Calculated properties

monoclinic Bi5La6Se (C2/m) was studied in r2SCAN+rVV10, where its nearest neighbours (La–Se) equals 3.21 Å and its nearest neighbours (La–Bi) equals 3.27 Å. tetragonal Al4Ag3MgCa2 (P-4m2) was studied in DFT (r2SCAN), where its nearest neighbours (Ag–Al) equals 2.56 Å, its nearest neighbours (Mg–Al) equals 2.76 Å and its nearest neighbours (Ca–Ag) equals 3.24 Å. rhombohedral Al8Eu3La (R3m) was studied in DFT (r2SCAN), where its nearest neighbours (Al–Al) equals 2.84 Å, its nearest neighbours (Eu–Al) equals 3.32 Å and its nearest neighbours (La–Al) equals 3.34 Å. Within DFT (r2SCAN), Mn6Ga3C2N (C2/m) is found to have a nearest neighbours (Mn–C) of 1.99 Å, a nearest neighbours (Mn–N) of 2.00 Å and a nearest neighbours (Mn–Ga) of 2.66 Å. Ca3MgNi8 (R3m) was studied in DFT (r2SCAN), where its nearest neighbours (Ni–Ni) equals 2.44 Å, its nearest neighbours (Ca–Ni) equals 2.83 Å and its nearest neighbours (Mg–Ni) equals 2.86 Å. Sc2Pd2Sn (P4/mbm) was studied in DFT (r2SCAN), where its nearest neighbours (Sc–Pd) equals 2.72 Å and its nearest neighbours (Pd–Sn) equals 2.94 Å. Na3CeBr6 (C2) was studied in r2SCAN+U, where its nearest neighbours (Ce–Br) equals 2.92 Å and its nearest neighbours (Na–Br) equals 2.94 Å. ZrIrPdGa (I-4m2) was studied in DFT (r2SCAN), where its nearest neighbours (Ir–Ga) equals 2.79 Å, its nearest neighbours (Zr–Ir) equals 2.79 Å and its nearest neighbours (Zr–Pd) equals 2.79 Å. Within DFT (r2SCAN), tetragonal SnAg4 (I4/m) is found to have a nearest neighbours (Ag–Ag) of 2.91 Å and a nearest neighbours (Ag–Sn) of 2.92 Å. Within DFT (r2SCAN), LaCu2Al4Si (P4/nmm) is found to have a nearest neighbours (Cu–Si) of 2.32 Å, a nearest neighbours (Cu–Al) of 2.48 Å and a nearest neighbours (La–Si) of 3.17 Å. Within r2SCAN+U, monoclinic Au2MnCuO6 (C2/c) is found to have a nearest neighbours (Mn–O) of 1.86 Å, a nearest neighbours (Cu–O) of 1.90 Å and a nearest neighbours (Au–O) of 1.95 Å. Within r2SCAN+U, orthorhombic CdV2O9P2 (Pnma) is found to have a nearest neighbours (P–O) of 1.49 Å, a nearest neighbours (V–O) of 1.91 Å and a nearest neighbours (Cd–O) of 2.29 Å. Within DFT (r2SCAN), FrTa(PO4)2 (C2/m) is found to have a nearest neighbours (P–O) of 1.48 Å, a nearest neighbours (Ta–O) of 1.94 Å and a nearest neighbours (Fr–O) of 3.23 Å. tetragonal BiTi8 (I4/mmm) was studied in DFT (r2SCAN), where its nearest neighbours (Ti–Ti) equals 2.73 Å and its nearest neighbours (Ti–Bi) equals 2.98 Å. Within DFT (r2SCAN), tetragonal Zn4Ag3Pt (P4/mmm) is found to have a nearest neighbours (Pt–Zn) of 2.65 Å and a nearest neighbours (Ag–Zn) of 2.75 Å. C16H14N2O2S (P-1) was studied in r2SCAN+rVV10, where its nearest neighbours (C–H) equals 1.08 Å, its nearest neighbours (C–O) equals 1.23 Å, its nearest neighbours (C–N) equals 1.33 Å, its nearest neighbours (C–C) equals 1.36 Å and its nearest neighbours (C–S) equals 1.75 Å. tetragonal RhCo2V2 (P4/mbm) was studied in DFT (r2SCAN), where its nearest neighbours (V–Co) equals 2.31 Å and its nearest neighbours (Co–Rh) equals 2.60 Å. tetragonal PdRhSr2H6 (I4/mmm) was studied in DFT (r2SCAN), where its nearest neighbours (Rh–H) equals 1.76 Å, its nearest neighbours (Pd–H) equals 1.99 Å and its nearest neighbours (Sr–H) equals 2.68 Å. NiAu2Zn5 (I4/mmm) was studied in DFT (r2SCAN), where its nearest neighbours (Ni–Zn) equals 2.55 Å, its nearest neighbours (Zn–Zn) equals 2.55 Å and its nearest neighbours (Au–Zn) equals 2.67 Å. Within DFT (r2SCAN), orthorhombic Mn4LaSi2 (Cmmm) is found to have a nearest neighbours (Si–Si) of 2.49 Å, a nearest neighbours (Mn–Si) of 2.56 Å and a nearest neighbours (La–Si) of 3.20 Å. monoclinic C16H12BClN2 (P2_1) was studied in r2SCAN+rVV10, where its nearest neighbours (H–N) equals 1.01 Å, its nearest neighbours (C–H) equals 1.08 Å, its nearest neighbours (C–C) equals 1.38 Å, its nearest neighbours (C–N) equals 1.38 Å, its nearest neighbours (B–N) equals 1.42 Å and its nearest neighbours (C–Cl) equals 1.74 Å. hexagonal GdHBrCl (P-6m2) was studied in r2SCAN+rVV10, where its nearest neighbours (Gd–H) equals 2.21 Å, its nearest neighbours (Gd–Cl) equals 2.81 Å and its nearest neighbours (Gd–Br) equals 2.93 Å. tetragonal Ir3NiSi2 (P-4m2) was studied in DFT (r2SCAN), where its nearest neighbours (Ir–Si) equals 2.39 Å and its nearest neighbours (Ni–Si) equals 2.39 Å. hexagonal GaPtCa (P-62m) was studied in DFT (r2SCAN), where its nearest neighbours (Pt–Ga) equals 2.68 Å and its nearest neighbours (Ca–Pt) equals 2.92 Å.